C10H22Cl6Ga2Se2 in P-1
functional: r2SCAN+rVV10
C24: 0.4 GPa
C25: 1.2 GPa
C26: 3.5 GPa
C34: -2.9 GPa
C35: 0.6 GPa
C36: -2.0 GPa